Task: estimate the r²SCAN+rVV10 result for a Zr atom (in Cl3Zr; bonded to 3 Cl, and to O of the surface) of reacted ZrCl4 (split into Cl3Zr (on O) and Cl (on Si)) on amorphous SiO2 after drying, with 1.4 free OH/nm² and exposed, strained Si centers (coverage 0.69 per nm²) (remark: one small patch, and a learned potential made the glass; the surface is metastable, as it has a lower form; other products may be lower).
Answer: length of the shortest zirconium–chlorine bond 2.33 angstrom, length of the longest zirconium–chlorine bond 2.35 angstrom, Zr–O bond length to the surface 1.92 angstrom and vertical position with respect to the top non-H surface atom prior to adsorption 0.9 angstrom

Task: estimate the r²SCAN+rVV10 result for a Zr atom (in Cl3Zr; bonded to 3 Cl, and to 4 Si and 3 Co of the surface) of reacted ZrCl4 (split into Cl3Zr (on Co and Si) and Cl (on Co and Si)) on uncovered (111) face of CoSi2 with a terminal silicon–cobalt–silicon trilayer (coverage 0.91 per nm²) (remark: other products may be lower).
Answer: length of the shortest zirconium–chlorine bond 2.35 angstrom, length of the longest zirconium–chlorine bond 2.56 angstrom, d_min(Zr_ads–Si_surf) 2.69 angstrom, maximum bond length r_max(Zr–Si_surf) 3.07 angstrom, d_min(Zr_ads–Co_surf) 2.95 angstrom and maximum bond length r_max(Zr–Co_surf) 3.16 angstrom

Q: What does r²SCAN+rVV10 give for a Zr atom (bonded to 4 Cl, and to 2 Si of the surface) of intact adsorbed ZrCl4 on bare Si(100), with buckled dimers (p(2×2)) (coverage 0.85 per nm²) (remark: partly dissociated, with a bond stretched by over 18%; at best metastable, as a reacted form is lower)?
A: The length of the shortest zirconium–chlorine bond is 2.36 angstrom, the length of the longest zirconium–chlorine bond is 2.78 angstrom, the d_min(Zr_ads–Si_surf) is 2.74 angstrom, the maximum bond length r_max(Zr–Si_surf) is 2.75 angstrom and the vertical position with respect to the top non-H surface atom prior to adsorption is 2.0 angstrom.